First-principles data

compound & symmetry & case & theory & remark & defect relaxation volume for q = 0 [Å³] \\
\hline
monoclinic HfO2 & #14 & complex of niobium on the hafnium site and sulfur on the oxygen site, ground-state structure at each charge state q & DD-r2SCAN & not checked against measurements & 1.7 \\